crystal & symmetry & system & method & remark & result \\
\hline
orthorhombic AISe & - & (100) surface, film 11.0 angstroms in thickness & HISS & doubtful: it includes the strain energy of another functional's geometry & specific surface energy 0.36 J m-2 \\
rhombohedral ScPt$_4$Al$_3$ intermetallic & R$\bar{3}$m, no. 166 & (11$\bar{2}$0) surface, film 4.3 angstroms in thickness & HSE06 & doubtful & D(E) averaged from about 0.2 eV below to about 0.2 eV above E$_F$ 0.418 states/eV per atom \\
monoclinic iron indium gallium selenide Fe$_2$In$_3$GaSe$_8$ & C2, no. 5 & - & PBEsol & - & mean In–neighbor distance (4 nearest neighbors) 2.610 Å; mean Ga–neighbor distance (4 nearest neighbors) 2.448 Å \\
TiNb2N3 & P-6m2 & neutral Ti vacancy, 48-atom cell & HSE06 & - & D(E) averaged from about 0.4 eV below to about 0.4 eV above E$_F$ 0.224 states/eV per atom \\
Sr3Pt4Ga7 & P-1 & Zn substituting for Pt (5-fold site), 1 in 8 & PBEsol & - & substitution energy 1.53 eV \\
orthorhombic RuSn$_4$ intermetallic & Ccce, no. 68 & - & optB86b-vdW & doubtful & D(E) averaged from about 0.2 eV below to about 0.2 eV above E$_F$ 0.524 states/eV per atom \\
hexagonal KHBr$_2$ & P6$_3$/mmc, no. 194 & neutral H-site vacancy, supercell size: 32 atoms & WC & - & net magnetic moment of the simulation cell (spin only) 1 μ_B; largest atomic spin magnetic moment 0.457 μ_B \\
Y5SnSe4 & I4/m & (100) surface, 18.3 Å film & r2SCAN & - & work function Φ 2.81 eV \\
tetragonal manganese gallium germanide Mn$_2$GaGe & I4mm, no. 107 & (110) surface, film 3.8 angstroms in thickness & HSE03 & - & work function Φ 4.55 eV \\
Li₂RuSnO₆ (lithium ruthenium tin oxide) & Pnn2 & - & vdW-DF & doubtful: it includes the strain energy of another functional's geometry & ΔE$_f$ -1.52 eV/atom \\
monoclinic Pd$_3$InSn intermetallic & C2/m, no. 12 & (100) surface, film 19.4 angstroms in thickness & r2SCAN & - & work function Φ 4.25 eV \\
monoclinic Lu$_4$Te$_2$SeS & P2/m, no. 10 & - & AM05 & doubtful: it includes the strain energy of another functional's geometry & ΔE$_f$ -1.45 eV/atom \\
zirconium titanium tin sulfide ZrTiSnS$_6$ & - & neutral Zr-on-Sn antisite in a sheet, supercell size: 36 atoms & r2SCAN & doubtful & calculated widest DOS gap near the Fermi level E$_F$ 0.889 eV; calculated HOMO-LUMO gap 0.889 eV \\
TlCr5Se8 & P-1 & V substituting for Cr (site 1 of 3), 1 in 10 & PBEsol & - & substitution energy -0.32 eV \\
tetragonal Ti$_3$RhZn$_2$ intermetallic & P4mm, no. 99 & (110) surface, film 4.4 angstroms in thickness & HSE06 & - & calculated band gap 0.00 eV \\
Rh2Pt & Pnma & - & PBEsol & - & D(E) averaged from about 0.4 eV below to about 0.4 eV above E$_F$ 1.532 states/eV per atom \\